Calculated properties

* AuGeP2 [I-42d]: r2SCAN lattice parameter along the a axis 5.567 Å, c-axis lattice parameter 10.70 Å
* SnGe5Si2 [P3m1], Ga_Si defect (site 4 of 4), 1 of 12 replaced: r2SCAN lattice parameter along the a axis 4.022 Å, c-axis lattice parameter 26.83 Å, mean distance between the dopant and its 4 nearest neighbours 2.456 Å, relative variation of the volume per atom 0.105 %